Simulation summary

transition-state theory on optB88-vdW//r2SCAN+rVV10 predicts that the reaction HfCl4 → HfCl3* + Cl* at a full inhibitor layer of hexanethiol (bound by HexSH + OH* → C6H13S* + H2O; 4.2 per nm²), less one molecule per cell, on amorphous HfO2 film surface with an areal OH density of 6.7/nm² (1.19 nm² supercell, gas pressure 10 Pa) (remark: not checked against measurements; an unconfirmed saddle; one patch of a glass that a learned potential made; with estimated vibrations) has a common logarithm of the forward reaction rate coefficient (per second, from the adsorbed state) at 250 °C of 3.0. transition-state theory on optB88-vdW//r2SCAN+rVV10 gives the reaction HfCp(NMe2)3 → Hf(C5H5)(NMe2)2* + NMe2* (HfCp(NMe2)3 = (cyclopentadienyl)tris(dimethylamido)hafnium) at a full inhibitor layer of 1,3-dimethylimidazol-2-ylidene (bound by IMe → C5H7N2* + ½ H2; 3.4 per nm²) on bare W(110) slab (1.48 nm² supercell, gas pressure 10 Pa) (remark: not checked against measurements; from a constrained structure, not a true saddle; the inhibitors move aside, over an unknown barrier; with estimated vibrations) a common logarithm of the forward reaction rate coefficient (per second, from the adsorbed state) at 250 °C of -46.5. transition-state theory on rev-vdW-DF2//r2SCAN+rVV10 gives the reaction HfCl4 → HfCl3* + Cl* at a full inhibitor layer of acetylacetone (enol) (bound by Hacac → C5H7O2* + ½ H2; 2.4 per nm²) on bare Pt(111) (1.67 nm² cell, gas at 10 Pa) (remark: not checked against measurements; with estimated vibrations) a common logarithm of the forward reaction rate coefficient (per second, from the adsorbed state) at 250 °C of 5.2. transition-state theory on optB88-vdW//r2SCAN+rVV10 gives the reaction Ru(acac)3 → Ru(acac)2* + acac* (Ru(acac)3 = tris(acetylacetonato)ruthenium) on amorphous Ta2O5 with 4.7 OH per nm² (1.27 nm² cell, gas at 10 Pa) (remark: r2SCAN+rVV10 missed its lab check on sticking probabilities; a lower path may exist; crowded by its periodic images; one patch of a glass that a learned potential made; other bonds change too; the saddle may be that of another motion; the slab has a lower form; with estimated vibrations) a common logarithm of the forward reaction rate coefficient (per second, from the adsorbed state) at 250 °C of -8.9. transition-state theory on ωB97M-V//r2SCAN+rVV10 predicts that the reaction Ru(tmm)(CO)3 → Ru(tmm)(CO)2* + CO (Ru(tmm)(CO)3 = tricarbonyl(trimethylenemethane)ruthenium) at a full inhibitor layer of butyltrihydroxysilane (bound by Si(nBu)(OH)3 + NH2* → SiC4H11O3* + NH3; 3.4 per nm²) on a-Si3N4 with an areal density of 4.3 per nm² for NH2 and 4.3 per nm² for NH (1.16 nm² supercell, gas pressure 10 Pa) (remark: not checked against measurements; from a constrained structure, not a true saddle; its edge-sharing tetrahedra may be unusually reactive; one patch of a glass that a learned potential made; the slab has a lower form; with estimated vibrations) has a common logarithm of the forward reaction rate coefficient (per second, from the adsorbed state) at 250 °C of -25.6. transition-state theory on optB88-vdW//r2SCAN+rVV10 predicts that the reaction Mo(CO)6 → Mo(CO)6* (between the inhibitors) at a full inhibitor layer of 2,2,6,6-tetramethyl-3,5-heptanedione (enol) (bound by Hthd → C11H19O2* + ½ H2; 1.3 per nm²) on bare Mo(110) slab (1.54 nm² supercell, gas pressure 10 Pa) (remark: not checked against measurements; from a constrained structure, not a true saddle; the top may be a constrained point on the way into the layer; with estimated vibrations) has a common logarithm of the forward reaction rate coefficient (per second, from the adsorbed state) at 250 °C of 11.6. transition-state theory on HSE06-D3(BJ)//r2SCAN+rVV10 gives the reaction O-H* + Ru(dmbd)(CO)3 → O-Ru(CO)3(dmbd·H)* (Ru(dmbd)(CO)3 = tricarbonyl(2,3-dimethylbutadiene)ruthenium) at a full inhibitor layer of butylphosphonic acid (bound by BuPO3H2 + OH* → PC4H10O3* + H2O; 3.4 per nm²) on amorphous SiO2 film surface with an areal OH density of 4.1/nm² (1.45 nm² supercell, gas pressure 10 Pa) (remark: not checked against measurements; from a constrained structure, not a true saddle; one patch of a glass that a learned potential made; the slab has a lower form; with estimated vibrations) a common logarithm of the forward reaction rate coefficient (per second, from the adsorbed state) at 250 °C of -38.2. transition-state theory on rev-vdW-DF2//r2SCAN+rVV10 gives the reaction Si(nPr)Cl3 → SiC3H7Cl2* + Cl* (Si(nPr)Cl3 = trichloro(propyl)silane) on bare Cu(111) slab (0.88 nm² supercell, gas pressure 10 Pa) (remark: this method missed its lab check on sticking probabilities; with estimated vibrations) a common logarithm of the forward reaction rate coefficient (per second, from the adsorbed state) at 250 °C of 3.2. transition-state theory on optB88-vdW//r2SCAN+rVV10 predicts that the reaction MoCp2H2 → MoH(C5H5)2* + H* (MoCp2H2 = bis(cyclopentadienyl)dihydridomolybdenum) on hydroxylated m-ZrO2(-111) with 4.5 × 10¹⁴ bridging OH/cm² (1.33 nm² supercell, gas pressure 10 Pa) (remark: r2SCAN+rVV10 missed its lab check on sticking probabilities; includes a rearrangement of the surface; with estimated vibrations) has a common logarithm of the forward reaction rate coefficient (per second, from the adsorbed state) at 250 °C of -8.4. transition-state theory on rev-vdW-DF2//r2SCAN+rVV10 gives the reaction [C6H6N]* + SiH2I2 → I* + [C6H6N]SiH2I* at a full inhibitor layer of aniline (bound by aniline → C6H6N* + ½ H2; 4.5 per nm²), less one molecule per cell, on bare TiN(100) surface (1.78 nm² supercell, gas pressure 10 Pa) (remark: not checked against measurements; with estimated vibrations) a common logarithm of the forward reaction rate coefficient (per second, from the adsorbed state) at 400 °C of 3.5. transition-state theory on rev-vdW-DF2//r2SCAN+rVV10 predicts that the reaction O-[C4H12NSi]* + Ru(EtCp)2 → O-Ru(EtCp)* + [C4H12NSi]EtCp* (Ru(EtCp)2 = bis(ethylcyclopentadienyl)ruthenium) at a full inhibitor layer of bis(dimethylamino)dimethylsilane (bound by SiMe2(NMe2)2 + H* → SiC4H12N* + C2H7N; 2.0 per nm²), less one molecule per cell, on amorphous TiO2 film surface with an areal OH density of 4.1/nm² (1.46 nm² supercell, gas pressure 10 Pa) (remark: not checked against measurements; an unconfirmed saddle; one patch of a glass that a learned potential made; with estimated vibrations) has a common logarithm of the forward reaction rate coefficient (per second, from the adsorbed state) at 250 °C of -21.5. transition-state theory on HSE06-D3(BJ)//r2SCAN+rVV10 predicts that the reaction O-H* + Ru(EtCp)(NC4H4) → O-Ru(NC4H4)* + EtCpH (Ru(EtCp)(NC4H4) = (ethylcyclopentadienyl)(pyrrolyl)ruthenium) on amorphous MoO3 slab with a surface OH density of 4.1 per nm², modeling the native oxide on molybdenum (1.46 nm² supercell, gas pressure 10 Pa) (remark: r2SCAN+rVV10 missed its lab check on sticking probabilities; one patch of a glass that a learned potential made; with estimated vibrations) has a common logarithm of the forward reaction rate coefficient (per second, from the adsorbed state) at 250 °C of -1.8. transition-state theory on ωB97M-V//r2SCAN+rVV10 gives the reaction O-[C3H9Si]* + GaCl3 → O-GaCl2* + [C3H9Si]Cl at a full inhibitor layer of (dimethylamino)trimethylsilane (bound by SiMe3(NMe2) + H* → SiC3H9* + C2H7N; 2.7 per nm²), less one molecule per cell, on amorphous Al2O3 film surface with an areal OH density of 7.2/nm² (1.11 nm² supercell, gas pressure 10 Pa) (remark: not checked against measurements; one patch of a glass that a learned potential made; the slab has a lower form; with estimated vibrations) a common logarithm of the forward reaction rate coefficient (per second, from the adsorbed state) at 250 °C of -6.4. transition-state theory on rev-vdW-DF2//r2SCAN+rVV10 predicts that the reaction O-H* + Ru(cymene)(chd) → O-Ru(chd)(cymene·H)* (Ru(cymene)(chd) = (1,3-cyclohexadiene)(p-cymene)ruthenium) on Cu2O(100) with 5.6 bridging OH per 100 Å² (model for the native oxide on copper) (1.43 nm² supercell, gas pressure 10 Pa) (remark: this method missed its lab check on sticking probabilities; a lower path may exist; crowded by its periodic images; with estimated vibrations) has a common logarithm of the forward reaction rate coefficient (per second, from the adsorbed state) at 250 °C of -6.0. transition-state theory on optB88-vdW//r2SCAN+rVV10 predicts that the reaction Hf(NMe2)4 → Hf(NMe2)3* + NMe2* (Hf(NMe2)4 = tetrakis(dimethylamido)hafnium) at a full inhibitor layer of ethanethiol (bound by EtSH → C2H5S* + ½ H2; 6.3 per nm²) on bare Ru(0001) slab (1.57 nm² supercell, gas pressure 10 Pa) (remark: not checked against measurements; a structure isn't fully relaxed; from a constrained structure, not a true saddle; with estimated vibrations) has a common logarithm of the forward reaction rate coefficient (per second, from the adsorbed state) at 250 °C of -36.0. transition-state theory on rev-vdW-DF2//r2SCAN+rVV10 predicts that the reaction Ru(tmm)(CO)3 → Ru(tmm)(CO)2* + CO (Ru(tmm)(CO)3 = tricarbonyl(trimethylenemethane)ruthenium) at a full inhibitor layer of butylphosphonic acid (bound by BuPO3H2 + OH* → PC4H10O3* + H2O; 1.4 per nm²), less one molecule per cell, on amorphous WO3 with 4.1 OH/nm² (model of the native oxide on W) (1.46 nm² supercell, gas pressure 10 Pa) (remark: not checked against measurements; an unconfirmed saddle; one patch of a glass that a learned potential made; with estimated vibrations) has a common logarithm of the forward reaction rate coefficient (per second, from the adsorbed state) at 250 °C of -2.1.